First-principles data

With r²SCAN+rVV10//rev-vdW-DF2, we obtain for the reaction Ir(acac)(CO)2* + O* → Ir(acac)(CO)* + CO2* on Ir(211) (acac: acetylacetonate) (remark: this method puts whole depositions too far uphill) a reaction energy (each species adsorbed separately) of 0.77 eV.
With rev-vdW-DF2//r²SCAN+rVV10, we obtain for the reaction Si-H* + Hf(MeCp)2Me(OMe) → Si-Hf(MeCp)2(OMe)* + CH4 (Hf(MeCp)2Me(OMe) = methoxo(methyl)bis(methylcyclopentadienyl)hafnium) on Si(100)-2×1:H, with a single H on every dimer atom (cell footprint 1.18 nm²) (remark: not checked against measurements) a reaction energy (from the separated reactants to the separated products) of -1.06 eV.
Calculations on the ligand dissociation step Al(CH3CH(CH2)CH3)2L* → Al(CH3CH(CH2)CH3)L* + CH3CH(CH2)CH3* (L = N,N'-dimethylacetamidinate) on Al/Ni-terminated NiAl(110) (Me-amd: N,N'-dimethylacetamidinate) with optB88-vdW//rev-vdW-DF2 (remark: this method puts whole depositions too far uphill) yield a reaction energy (each species adsorbed separately) of -0.09 eV.
Calculations on the reaction O-H* + MoOCl4 → O-MoOCl3* + HCl at a full inhibitor layer of bis(dimethylamino)dimethylsilane (bound by SiMe2(NMe2)2 + H* → SiC4H12N* + C2H7N; 1.8 per nm²), less one molecule per cell, on amorphous Al2O3 with 7.2 OH per nm² (1.11 nm² cell) with r²SCAN+rVV10 (remark: not checked against measurements; one patch of a glass that a learned potential made; other bonds change too; the slab has a lower form) yield a reaction energy (from the separated reactants to the adsorbed products) of -1.80 eV and a reaction energy (from the separated reactants to the separated products) of -1.29 eV.
Calculations on the reaction acetone → C3H5O* + H* (by C-H scission, on the surface's metal atoms) on clean TiN(100) (cell footprint 1.16 nm²) with r²SCAN+rVV10 (remark: not checked against measurements) yield a reaction energy (from the separated reactants to the adsorbed products) of -1.25 eV.
Calculations on the reaction SiI3N(C(CH3)(NCH(CH3)2))(CH(CH3)2)* → SiI2N(C(CH3)(NCH(CH3)2))(CH(CH3)2)* + I* on Si-terminated CoSi2(111) with rev-vdW-DF2 (remark: not checked against measurements; a lower, chelated state may have been missed) yield a reaction energy (each species adsorbed separately) of -2.24 eV.
With optB88-vdW//rev-vdW-DF2, we obtain for the dissociation of adsorbed PF into adsorbed F and P on Si-terminated hexagonal MoSi2(10-11) (remark: not checked against measurements) a reaction energy (each species adsorbed separately) of -1.36 eV.
With r²SCAN+rVV10//rev-vdW-DF2, we obtain for the surface reaction CHICO* + O* ⟶ CICO* + OH* on the Ru(0001) slab (remark: not checked against measurements) a reaction energy (each species adsorbed separately) of 4.45 eV.
With RPBE//rev-vdW-DF2, we obtain for TaF2(a) + H(a) → TaF(a) + HF(a) on TaSi2(10-12) (Si-terminated) (remark: this method puts whole depositions too far uphill) a reaction energy (each species adsorbed separately) of 0.99 eV.
Calculations on Ta(NH3)I3(ads) → TaI3(ads) + NH3(ads) on ε-TaN(10-11) (N termination) with RPBE//rev-vdW-DF2 (remark: this method puts whole depositions too far uphill) yield a reaction energy (each species adsorbed separately) of -0.72 eV.
With RPBE//r²SCAN+rVV10, we obtain for the reaction BH3(g) → BH2* + H* (dissociative adsorption) at the two atoms of one dimer (bare Si and bare Si) on adsorbate-free Si(001)-(2×1) with one P atom immediately below the reaction site (cell cross-section 2.36 nm² parallel to the surface) (remark: not checked against measurements) a reaction energy (from the separated reactants to the product) of -1.59 eV.
Calculations on the decomposition of surface-bound CF2 to surface-bound CF and fluorine adatom on Rh(111) with optB88-vdW//rev-vdW-DF2 (remark: not checked against measurements) yield a reaction energy (each species adsorbed separately) of -0.67 eV.